bare (10-10) face of AlN, N atom (in C2H6N; bonded to 2 C, and to Al of the surface) of the adsorbed product of the step Ti(NMe2)4 → Ti(NMe2)3* + NMe2*, areal coverage of 1.08 per square nanometer
functional: r2SCAN on r2SCAN+rVV10 geometries
remark: the product may have lower forms
ground-state QTAIM charge of N: -1.44 e
final-state Bader charge of N, including the core-hole charge: -1.28 e
ΔN_Bader of the adsorbate (core-hole state minus ground state, overestimates charge transfer): 0.17

O vacancy close to the Ge(001)/HfO2 interface, 0.2 Å into the amorphous HfO2 from interface 2, the lower (001) face of Ge against HfO2, at a site bonded to 2 Ge + 1 Hf
functional: r²SCAN
remark: one site in one model; includes a wider rearrangement of the stack; the carrier is trapped on other atoms nearby; the same calculation in HSE06 missed its lab check
effective Hubbard correlation energy U of the defect at charge 0: 2.00 eV